Computed values

alpha-alumina, Se incorporated on the O sublattice (Se(O)), zero net charge by HSE06 → Se–Al interatomic distance (2 closest Al neighbours) 2.14 Å, spring constant along the Se–Al axis for each of the 2 nearest Al atoms 18.4 eV/Å², 3rd to 4th shortest Se–Al interatomic distance 2.23 Å, Se–Al bond-stretching force constant k (3rd–4th closest Al atoms) 12.4 eV/Å²